DFT results

Formula & Space group & Method & Result \\
\hline
C₁₅H₇N₃S₂ & P2₁/m, No. 11 & r2SCAN+rVV10 & effective mass of electrons 4.60 m0 \\
mascagnite (ammonium sulfate) & - & r2SCAN+rVV10 & Bader volume averaged over N sites 15.3 Å3; Bader volume averaged over H sites 2.5 Å3; Bader volume averaged over S sites 3.6 Å3; Bader volume averaged over O sites 16.7 Å3 \\